Computed values

With PBEsol, we obtain for monoclinic CaY4N4 [#10] a density of 5.09 g/cm³, an energy above competing phases of 87 meV/atom and a states at Fermi level of 0.23 per eV per atom.

Calculations on Hf2In2N [R-3m] with r2SCAN yield a density of 10.70 g/cm³, a cohesive energy of 5.36 eV/atom and a states at Fermi level of 0.345 per eV per atom.

With r2SCAN, we obtain for triclinic KMo6S12 [#2] a density of 3.69 g/cm³, an energy above competing phases of 94 meV/atom, a cohesive energy of 4.61 eV/atom and a states at Fermi level of 0.31 per eV per atom.

With r2SCAN, we obtain for monoclinic Cs2PtHfTe4 [#10] a density of 6.37 g/cm³, an energy above competing phases of 178 meV/atom and a cohesive energy of 3.69 eV/atom.

Calculations on rhombohedral Sc11V8C19 [#160] with r2SCAN yield a density of 4.25 g/cm³, an energy above competing phases of 172 meV/atom, a cohesive energy of 6.43 eV/atom and a states at Fermi level of 0.35 per eV per atom.

With r²SCAN+rVV10, we obtain for monoclinic Li3B13N13 [#6] a density of 2.20 g/cm³, an energy above competing phases of 24 meV/atom, a cohesive energy of 6.40 eV/atom and a states at Fermi level of 0.03 per eV per atom.

Calculations on TiVO4 [Cmmm] with r2SCAN yield a density of 4.46 g/cm³, an energy above competing phases of 43 meV/atom and a cohesive energy of 6.39 eV/atom.

With r2SCAN, we obtain for tetragonal BaMgIn [#129] a density of 4.44 g/cm³, an energy above competing phases of -37 meV/atom, a cohesive energy of 2.49 eV/atom and a states at Fermi level of 0.64 per eV per atom.

With r2SCAN, we obtain for orthorhombic BaZn3Al2 [#63] a density of 5.26 g/cm³, an energy above competing phases of 38 meV/atom, a cohesive energy of 2.51 eV/atom and a states at Fermi level of 0.17 per eV per atom.

Calculations on cubic OsTeS [#198] with r²SCAN+rVV10 yield a density of 10.54 g/cm³, an energy above competing phases of 84 meV/atom and a cohesive energy of 4.93 eV/atom.

Calculations on orthorhombic Bi2GeO5 [#36] with r2SCAN yield a density of 8.09 g/cm³, an energy above competing phases of 9 meV/atom and a cohesive energy of 4.36 eV/atom.

Calculations on rhombohedral Hf3C2Bi2 [#166] with r2SCAN yield a density of 11.75 g/cm³, an energy above competing phases of -31 meV/atom, a cohesive energy of 6.34 eV/atom and a states at Fermi level of 0.23 per eV per atom.

With r2SCAN, we obtain for monoclinic Gd4Ti3O12 [#14] a density of 6.89 g/cm³, an energy above competing phases of 81 meV/atom and a cohesive energy of 6.92 eV/atom.

With r2SCAN, we obtain for monoclinic Al2O3 [#15] a density of 3.68 g/cm³, an energy above competing phases of 44 meV/atom and a cohesive energy of 6.41 eV/atom. Experiment gives Al2O3 (alumina) a density of 3.9 g/cm³. Experiment gives Al2O3 (phase not stated) a cohesive energy of 3077 kJ/mol (298 K, atomisation enthalpy at 25 C, from thermochemical cycle).

With PBEsol, we obtain for orthorhombic PaSnGe [#63] a density of 10.31 g/cm³, an energy above competing phases of 65 meV/atom and a states at Fermi level of 1.37 per eV per atom.

Calculations on hexagonal RbSc4As2Te3 [#187] with r2SCAN yield a density of 5.04 g/cm³, an energy above competing phases of 46 meV/atom, a cohesive energy of 4.42 eV/atom and a states at Fermi level of 0.34 per eV per atom.